{"formula": "Mg3SeS2", "sg": "P-3m1", "xc": "r²SCAN", "enthalpy of formation [eV per atom]": -1.6}
{"formula": "ScSCl", "sg": "Pmmn", "xc": "DD-r2SCANH", "smallest vertical gap relative to the band gap Eg, both from DD-r2SCANH [eV]": 0.06}
{"formula": "orthorhombic HfZr₂", "sg": "Cmcm, no. 63", "xc": "r²SCAN", "magnetization M [μB per atom]": 0.0}
{"formula": "tetragonal GdVO₄(100) slab", "sg": "I4₁/amd, no. 141", "xc": "RPBE", "DFT-RPBE CO adsorption energy [eV]": -0.16, "DFT-RPBE H₂O adsorption energy [eV]": -0.50, "ΔE_CO* − ΔE_H₂O* calculated with RPBE [eV]": 0.35}
{"formula": "Pd4Cu5Ge", "sg": "P4/m", "xc": "r²SCAN", "shear modulus μ [GPa]": 48, "modulus of elasticity in tension [GPa]": 131}
{"formula": "monoclinic Ag₄HgSi₂S₇(11-1) slab", "sg": "Cc, no. 9", "xc": "r²SCAN", "surface formation energy [J m⁻²]": 0.3}
{"formula": "cubic Ti₄CN₃", "sg": "Pm-3m, no. 221", "case": "dilute Sr impurity", "xc": "r²SCAN", "solution energy of Sr [eV]": 2.51, "solution energy of Sr at the solubility limit [eV]": 3.26, "misfit volume of Sr [Å^3]": 13.0}
{"formula": "orthorhombic Ti₄O", "sg": "Pmmm, no. 47", "xc": "r²SCAN", "B0 [GPa]": 145}
{"formula": "Cd2ZnSe2S", "sg": "Cmc21", "case": "interstitial Fe", "xc": "r2SCAN+rVV10", "excess volume of the cell with one added Fe atom over the pristine cell [Å^3]": 12.9, "total magnetic moment of the cell with one extra Fe atom relative to the pristine cell [μB]": 2.12}
{"formula": "cubic CdZn₂₆S₂₇", "sg": "F-43m, no. 216", "xc": "r2SCANh", "calculated density [g/cm3]": 4.16, "E_hull (compound itself excluded from the hull) [meV per atom]": 4}
{"formula": "tetragonal ordered GaSb₀.₅As₀.₅", "sg": "I-42d, no. 122", "xc": "HSE06+D3", "enthalpy of formation [eV per atom]": -0.3}
{"formula": "monoclinic AuO", "sg": "C2/m, no. 12", "xc": "r2SCAN+rVV10", "shear modulus μ [GPa]": 15, "modulus of elasticity in tension [GPa]": 41}
{"formula": "tetragonal VRu₄Si₃(100) slab", "sg": "P4/mmm, no. 123", "xc": "r²SCAN", "adsorption energy E_ads of H at the r2SCAN level [eV]": -0.74, "ΔE_ads(OOH) at the r²SCAN level [eV]": 2.363, "E_ads(H) − E_ads(OOH) (r²SCAN) [eV]": -3.11}
{"formula": "3C-SiC", "sg": "F-43m, no. 216", "case": "interstitial Mn", "xc": "a hydrogen-like model (on r2SCAN's band mass)", "remark": "a hydrogen-like estimate", "position of the defect's donor level below E_CBM [eV]": 0.04}
{"formula": "ZnAs", "sg": "Pbca", "xc": "r2SCAN+rVV10", "remark": "with most of the surface rearranged", "elongation of the crystal's equilibrium form": 1.06, "Wulff shape flatness": 1.06, "area fraction of the dominant facet family in the Wulff shape [%]": 57, "average surface energy of the equilibrium crystal shape [J m⁻²]": 0.72, "formation energy of a 5 nm nanoparticle [eV per atom]": -0.080, "sphericity of the Wulff shape": 0.93}
{"formula": "orthorhombic Sc₃RhSi₃", "sg": "Pnma, no. 62", "case": "compare: mixture", "xc": "RPBE", "RPBE equilibrium volume [A^3/atom]": 17.60, "ΔEf (RPBE) [eV per atom]": -0.936, "maximum local magnetic moment (RPBE) [μB]": 0.00}
{"formula": "monoclinic Cs₄ZrTe₄", "sg": "C2/c, no. 15", "xc": "r²SCAN", "calculated density [g/cm3]": 3.99, "E_hull (compound itself excluded from the hull) [meV per atom]": -44, "energy of cohesion [eV per atom]": 3.26}
{"formula": "cubic Sc₃Ni₆Ge₂", "sg": "Im-3m, no. 229", "xc": "r²SCAN", "magnetization M [μB per atom]": 0.0}
{"formula": "triclinic Zn₁₆NbSi₁₅O₄₈", "sg": "P1, no. 1", "xc": "r²SCAN", "remark": "the magnetic order is undecided", "maximum local magnetic moment [μB]": 0.30, "saturation magnetisation μ_0M_s [T]": 0.01, "energy change from FM to the most stable non-FM ordering [meV per magnetic atom]": 0.0}
{"formula": "tetragonal Ba₃In₂O₅F₂", "sg": "I4/mmm, no. 139", "xc": "a search for surface states (r2SCAN)", "computed extent of unoccupied surface states into the band gap [eV]": 0.00, "computed extent of occupied surface states into the band gap [eV]": 0.00, "computed energy range of the band gap covered by surface states [eV]": 0.00}
{"formula": "hexagonal Hf₄AlC₂N", "sg": "P6₃mc, no. 186", "case": "neutral N-site vacancy, N-rich conditions", "xc": "r²SCAN", "formation enthalpy [eV]": 3.7}
{"formula": "tetragonal Cs₂Te₄O₉", "sg": "I-42d, no. 122", "xc": "LAK", "calculated density [g/cm3]": 4.93}
{"formula": "Ag2HgGeTeS3", "sg": "Cm", "case": "(010) surface", "xc": "r²SCAN", "remark": "on (010), next to Ag, Hg and S", "EFS(H₂ dissociation, adjacent fragments, r²SCAN) [eV]": 0.24}
{"formula": "orthorhombic Ni₃O₂(BO₃)", "sg": "Pbam, no. 55", "xc": "r²SCAN", "remark": "the magnetic order is undecided", "maximum local magnetic moment [μB]": 1.69, "saturation magnetisation μ_0M_s [T]": 0.43, "spin polarization ratio at the Fermi energy (absolute value) [%]": 100, "energy change from FM to the most stable non-FM ordering [meV per magnetic atom]": -14}